crystal & symmetry & functional & magnetization M [μB/atom] \\
\hline
orthorhombic TcW₂₃N₄₈ & C222 & r²SCANh & 0.0 \\
Cu8CrSn3Se4S8 & Cm & r²SCAN & 0.0 \\